Simulation summary

* La3(BO3)S3 (P-1): r²SCAN+SOC 900 K conductivity-to-relaxation-time ratio (undoped) 2.8e-05 ×10¹⁸ per Ω m s
* Cu2MoTe4 (I-42m): HSE06+SOC 600 K conductivity-to-relaxation-time ratio (undoped) 0.0066 ×10¹⁸ per Ω m s, 900 K conductivity-to-relaxation-time ratio (undoped) 0.13 ×10¹⁸ per Ω m s
* K2PtTe2 (Immm): HSE06+SOC intrinsic σ/τ along the a axis at 600 K 3.1e-05 ×10¹⁸ per Ω m s, intrinsic σ/τ along the a axis at 900 K 0.0052 ×10¹⁸ per Ω m s, intrinsic b-axis conductivity per unit relaxation time (σ_b/τ) at T = 600 K 4.2e-05 ×10¹⁸ per Ω m s, intrinsic b-axis conductivity per unit relaxation time (σ_b/τ) at T = 900 K 0.0060 ×10¹⁸ per Ω m s, undoped electrical conductivity over relaxation time along the c axis at 600 K 3.6e-07 ×10¹⁸ per Ω m s, undoped electrical conductivity over relaxation time along the c axis at 900 K 5.2e-05 ×10¹⁸ per Ω m s
* InTe (R3m): r²SCAN+SOC (remark: The undoped crystal's own electrons and holes change the coefficient by 10 μV/K or more up to 10¹⁸ per cm³ at 900 K, and the second set's often at heavier doping and lower temperature too. Those values hang on the gap, and on giving electrons and holes the same relaxation time. r2SCAN usually makes a gap too narrow. HSE06 gives these bands a gap of 0.90 eV) intrinsic σ/τ along the a axis at 300 K 4.1e-06 ×10¹⁸ per Ω m s, undoped electrical conductivity over relaxation time along the c axis at 300 K 1.2e-05 ×10¹⁸ per Ω m s
* Zn5TeSe4 (I-4m2): HSE06+SOC 900 K conductivity-to-relaxation-time ratio (undoped) 4e-05 ×10¹⁸ per Ω m s
* BiGa2S4 (P4/nnc): r²SCAN+SOC 900 K conductivity-to-relaxation-time ratio (undoped) 2.4e-05 ×10¹⁸ per Ω m s
* BaP4Te2 (Pnma): r²SCAN+SOC (remark: The undoped crystal's own electrons and holes change the coefficient by 10 μV/K or more up to 10¹⁸ per cm³ at 900 K, and the second set's often at heavier doping and lower temperature too. Those values hang on the gap, and on giving electrons and holes the same relaxation time. r2SCAN usually makes a gap too narrow. HSE06 gives these bands a gap of 1.64 eV) 600 K conductivity-to-relaxation-time ratio (undoped) 3.1e-05 ×10¹⁸ per Ω m s
* BaMg5Sb4 (P-3m1): HSE06+SOC intrinsic σ/τ along the a axis at 300 K 5.9e-06 ×10¹⁸ per Ω m s, undoped electrical conductivity over relaxation time along the c axis at 300 K 8.4e-06 ×10¹⁸ per Ω m s
* WSe2 (P-6m2): HSE06+SOC undoped electrical conductivity over relaxation time along the c axis at 900 K 0.00060 ×10¹⁸ per Ω m s
* BaSr3Bi2O (I4mm): HSE06+SOC 300 K conductivity-to-relaxation-time ratio (undoped) 2.7e-06 ×10¹⁸ per Ω m s
* BaYAgSe2S (Cmcm): HSE06+SOC 900 K conductivity-to-relaxation-time ratio (undoped) 9.6e-06 ×10¹⁸ per Ω m s
* Y3CuSiS7 (P63): r²SCAN+SOC intrinsic σ/τ along the a axis at 900 K 2e-05 ×10¹⁸ per Ω m s, undoped electrical conductivity over relaxation time along the c axis at 900 K 3e-05 ×10¹⁸ per Ω m s
* Bi2Sb2Te3Se3 (R3m): HSE06+SOC 600 K conductivity-to-relaxation-time ratio (undoped) 1.1 ×10¹⁸ per Ω m s, 900 K conductivity-to-relaxation-time ratio (undoped) 2.4 ×10¹⁸ per Ω m s
* SrInAlTe4 (P4/nbm): HSE06+SOC 600 K conductivity-to-relaxation-time ratio (undoped) 2.7e-05 ×10¹⁸ per Ω m s
* Ga7Se10 (R32): r²SCAN+SOC (remark: The holes are so heavy that they may hop rather than move in bands, which the calculation assumes) 900 K conductivity-to-relaxation-time ratio (undoped) 2.8e-05 ×10¹⁸ per Ω m s
* CaIn2P2 (R-3m): HSE06+SOC undoped electrical conductivity over relaxation time along the c axis at 600 K 0.00019 ×10¹⁸ per Ω m s, undoped electrical conductivity over relaxation time along the c axis at 900 K 0.013 ×10¹⁸ per Ω m s
* Ba4P2O (Cmce): r²SCAN+SOC (remark: The undoped crystal's own electrons and holes change the coefficient by 10 μV/K or more up to 10¹⁸ per cm³ at 900 K, and the second set's often at heavier doping and lower temperature too. Those values hang on the gap, and on giving electrons and holes the same relaxation time. r2SCAN usually makes a gap too narrow. HSE06 gives these bands a gap of 1.58 eV) intrinsic σ/τ along the a axis at 600 K 6e-05 ×10¹⁸ per Ω m s, intrinsic b-axis conductivity per unit relaxation time (σ_b/τ) at T = 600 K 2.2e-05 ×10¹⁸ per Ω m s, undoped electrical conductivity over relaxation time along the c axis at 600 K 6.3e-05 ×10¹⁸ per Ω m s
* ZnGeAsP (R3m): HSE06+SOC intrinsic σ/τ along the a axis at 300 K 0.83 ×10¹⁸ per Ω m s, intrinsic σ/τ along the a axis at 600 K 2.6 ×10¹⁸ per Ω m s, intrinsic σ/τ along the a axis at 900 K 5.3 ×10¹⁸ per Ω m s, undoped electrical conductivity over relaxation time along the c axis at 300 K 0.30 ×10¹⁸ per Ω m s, undoped electrical conductivity over relaxation time along the c axis at 600 K 0.98 ×10¹⁸ per Ω m s, undoped electrical conductivity over relaxation time along the c axis at 900 K 2.1 ×10¹⁸ per Ω m s
* Ag3InGa2Se6 (I-4): HSE06+SOC 600 K conductivity-to-relaxation-time ratio (undoped) 2.7e-05 ×10¹⁸ per Ω m s
* B1 LuN: HSE06+SOC 600 K conductivity-to-relaxation-time ratio (undoped) 0.0035 ×10¹⁸ per Ω m s, 900 K conductivity-to-relaxation-time ratio (undoped) 0.084 ×10¹⁸ per Ω m s
* BaHfOS2 (P4/mmm): HSE06+SOC intrinsic σ/τ along the a axis at 900 K 3.5e-05 ×10¹⁸ per Ω m s, undoped electrical conductivity over relaxation time along the c axis at 900 K 5.6e-06 ×10¹⁸ per Ω m s
* RbCu2TaTe4 (Ama2): r²SCAN+SOC (remark: The undoped crystal's own electrons and holes change the coefficient by 10 μV/K or more up to 10¹⁸ per cm³ at 900 K, and the second set's often at heavier doping and lower temperature too. Those values hang on the gap, and on giving electrons and holes the same relaxation time. r2SCAN usually makes a gap too narrow. HSE06 gives these bands a gap of 1.70 eV) 600 K conductivity-to-relaxation-time ratio (undoped) 3.3e-05 ×10¹⁸ per Ω m s
* La3SbS6 (Cmc2_1): HSE06+SOC undoped electrical conductivity over relaxation time along the c axis at 900 K 5.1e-05 ×10¹⁸ per Ω m s
* BaYCuTe2S (Cmcm): r²SCAN+SOC (remark: The undoped crystal's own electrons and holes change the coefficient by 10 μV/K or more up to 10¹⁹ per cm³ at 900 K, and the second set's often at heavier doping and lower temperature too. Those values hang on the gap, and on giving electrons and holes the same relaxation time. r2SCAN usually makes a gap too narrow. HSE06 gives these bands a gap of 1.06 eV) 300 K conductivity-to-relaxation-time ratio (undoped) 2e-06 ×10¹⁸ per Ω m s